DFT results

Compound & Symmetry & Case & Functional & Phonon frequency at which cumulative κ$_{lat}$ reaches 50% of the total [cm⁻¹] & Phonon frequency at which cumulative κ$_{lat}$ reaches 90% of the total [cm⁻¹] \\
\hline
BaSc2S4 & Pnma & at 300 K & DFT-r2SCAN & 53 & 176 \\
CaVF4 & C2/c & at 300 K & r2SCAN+U & 71 & 260 \\